Calculated properties

According to r²SCAN shifted to the HSE06 gap, TbBi2O4Cl (space group P4/mmm) has a static refractive index n(0) of 2.22, a high-frequency dielectric constant of 4.92, a n at 589 nm of 2.30, a long-wavelength Δn of 0.087, a birefringence value (Δn) at λ = 589 nm of 0.081 and a threshold energy for direct absorption of 1 per micrometer of 2.91 eV.
According to r²SCAN+rVV10 shifted to the HSE06 gap, Tl3Pr2TbS6 (space group C2/m) has a static refractive index n(0) of 2.59, a high-frequency dielectric constant of 6.69, a n at 589 nm of 2.78, a long-wavelength Δn of 0.034, a birefringence value (Δn) at λ = 589 nm of 0.044 and a threshold energy for direct absorption of 1 per micrometer of 2.97 eV.
At the r²SCAN+rVV10 shifted to the HSE06 gap level, GaTeCl (space group Pnnm) shows a static refractive index n(0) of 2.43, a high-frequency dielectric constant of 5.88, a n at 589 nm of 2.60, a long-wavelength Δn of 0.264, a birefringence value (Δn) at λ = 589 nm of 0.381 and a constringence of 10.
According to r²SCAN shifted to the HSE06 gap with spin–orbit coupling, Ba2CaUO6 (space group P21/c) has a static refractive index n(0) of 1.94, a high-frequency dielectric constant of 3.77, a n at 589 nm of 1.98, a long-wavelength Δn of 0.016, a birefringence value (Δn) at λ = 589 nm of 0.017 and a constringence of 36.
According to r²SCAN+rVV10 shifted to the HSE06 gap, Na2CeSbTe4 (space group P2/m) has a static refractive index n(0) of 2.89, a high-frequency dielectric constant of 8.36, a n at 589 nm of 3.26, a long-wavelength Δn of 0.271, a birefringence value (Δn) at λ = 589 nm of 0.429 and a threshold energy for direct absorption of 1 per micrometer of 2.83 eV.
According to r²SCAN+rVV10 shifted to the HSE06 gap, AsSCl (space group P21/c) has a static refractive index n(0) of 2.35, a high-frequency dielectric constant of 5.50, a n at 589 nm of 2.47, a long-wavelength Δn of 0.176, a birefringence value (Δn) at λ = 589 nm of 0.232 and a constringence of 14.
At the r²SCAN shifted to the HSE06 gap level, ScRhO3 (space group P21/c) shows a static refractive index n(0) of 2.58, a high-frequency dielectric constant of 6.68, a n at 589 nm of 2.75, a long-wavelength Δn of 0.075, a birefringence value (Δn) at λ = 589 nm of 0.095 and a constringence of 12.
According to r²SCAN shifted to the HSE06 gap, Sr4GaNbO8 (space group P21/c) has a static refractive index n(0) of 1.90, a high-frequency dielectric constant of 3.63, a n at 589 nm of 1.94, a long-wavelength Δn of 0.026, a birefringence value (Δn) at λ = 589 nm of 0.028 and a constringence of 34.